First-principles data

Compound, Space group, Case, Functional, Remark, Result
monoclinic ordered CoSn0.5Ge0.5(001), No. 14, film thickness 13.4 Å, r2SCAN, -, electron work function 4.5 eV
monoclinic CoPtSe4, No. 10, "isolated sheet, layer number N = 1", LDA (VWN), -, N(E) within ~0.2 eV of EF 0.828 states/eV per atom
orthorhombic CsHg2InTe4, No. 23, "V_Cs^{0} defect, 32-atom cell, chemical potentials of the pure elements", r2SCAN, -, ΔEf 4.1 eV
tetragonal Ga2AlP3, No. 115, "V_Ga^{0} defect (site 2 of 3), 48 atoms per supercell", r2SCAN, doubtful, calculated largest energy gap near the Fermi level 1.500 eV